Calculated properties

At the HSE06 ΔSCF on r2SCAN geometries level, the K–C complex (K_i–C_Si) in α-quartz silicon(IV) oxide in P3221 (charge +1, atom: K with 8 O at 2.39 to 3.21 Å, 1 C at 2.95 Å and 3 Si at 3.02 to 3.05 Å, part of the defect) (remark: such values missed their lab check, which had only other elements) shows a K 2p core-level binding energy shift relative to interstitial K in charge state +1 of -0.14 eV.
At the HSE06 on r2SCAN geometries level, an O atom (bonded to 1 In and 3 Zn; 3.27 Å from the defect) at an O vacancy holding one H (charge -1; as H on metal; the missing O was bonded to 1 In, 1 Ga and 1 Zn; nearest metals In at 1.7 Å, Ga at 1.8 Å, Zn at 2.1 Å, Zn at 2.8 Å and Ga at 3.1 Å) in amorphous InGaZnO4 (cooled at 3 K/ps) (remark: such values missed their lab check; a learned potential made the glass; metals trap two of the electrons, and in HSE06 such forms are almost never as stable as charge +1) shows a nuclear quadrupole coupling constant C_Q of ¹⁷O of 2.93 MHz.